Calculated properties

* Fe6Co [C2/m, monoclinic], +0.8% biaxial strain in the (001) plane: EAM (force field) V/N 12 Å3/atom
* RhCo [Fd-3m, cubic]: r²SCAN (remark: doubtful: it includes the strain energy of another functional's geometry) formation energy per atom 0.1 eV atom⁻¹
* ScBa2BiO6 [Fm-3m, cubic], P4/mmm order with 100% unlike pairs: r²SCAN formation energy per atom -2.7 eV atom⁻¹
* TaW [Cmmm, orthorhombic], -3% uniaxial strain along [010]: EAM (force field) (remark: without LO-TO splitting) highest-frequency Γ mode without LO–TO splitting 194 1/cm
* YInN2 [R-3m, rhombohedral], on the lattice of ScInN2: PET-OMat-S (machine-learned potential) Voigt–Reuss–Hill shear modulus 112.8 GPa, VRH Young's modulus 294.5 GPa, stiffness matrix element C11 425.0 GPa, stiffness matrix element C12 179.5 GPa, stiffness matrix element C13 176.1 GPa, stiffness matrix element C33 367.4 GPa
* Sn3Pb6Si [R3m, rhombohedral]: rSCAN density of states within about 0.2 eV of the Fermi energy 0.219 states/eV per atom
* NiCuAl [Cm, monoclinic], -1.2% uniaxial strain along [001]: EAM (force field) (remark: doubtful: it relaxed to a cell whose proportions differ from the given one's by over 8%) energy difference ΔE with respect to the unstrained lattice 0.290 meV/atom, uniaxial tensile stress (negative in compression) -0.608 GPa
* Ti3Sn [Pm-3m, cubic]: MS2 V/N 18 Å3/atom